Computed values

[RPBE] GeSi3C3Sn [P3m1], Ga substituting for Ge, 1 in 4 (remark: doubtful): N(E) within ~0.4 eV of EF = 0.135 states/eV per atom
[PBE+D3(BJ)] hexagonal ZrBr3 [No. 193], Hf_Zr center, 1/6 substitution: N(E) within ~0.4 eV of EF = 0.301 states/eV per atom
[PBEsol] Nb [Im-3m] (remark: doubtful): N(E) within ~0.4 eV of EF = 1.355 states/eV per atom
[LDA] tetragonal Hf2Ge [No. 140], neutral Hf_Ge center, 24-atom supercell at -2% (001) epitaxial strain: N(E) within ~0.4 eV of EF = 0.614 states/eV per atom